Simulation summary

## Ti5V3C2N2 (Cm), (010) surface, 6.8 Å film
DFT-LDA results
E_vac − E_F: 3.08 eV

## hexagonal C₂GeNb₄Sb (No. 187), (112̄0) surface, 6.5 Å thick
r²SCAN+SOC results
E_vac − E_F: 4.06 eV

## tetragonal CuGaIrZn (No. 119), (100) surface, 9.5 Å thick
r²SCAN+SOC results
E_vac − E_F: 4.53 eV

## hexagonal AgIn₃Ir₂Y₃ (No. 189), (101̄0) surface, 13.1 Å thick
optB88-vdW results
E_vac − E_F: 3.10 eV

## monoclinic Fe₃Pt₄Ti₂ (No. 12), (001) surface, 15.3 Å thick
r²SCAN results
remark: doubtful
E_vac − E_F: 4.22 eV

## CuPt₂Si₂Sr, (101̄0)-cut slab, thickness: approx. 11 Å, indexing: ordered cell, substitution: Ni for outermost Pt
HSE12 results
remark: doubtful
E_vac − E_F: 4.30 eV

## Sc8C2O (C2/m), (110) surface, 5.6 Å film
DFT-LDA results
E_vac − E_F: 3.08 eV

## tetragonal BaCuSi (No. 129), (100) surface, 8.3 Å thick
HSE results
remark: doubtful
E_vac − E_F: 2.77 eV